Computed values

Cu2Bi2O7 (C2/m) by r2SCAN → average Cu-site bond length (6 nearest neighbors) 2.153 angstrom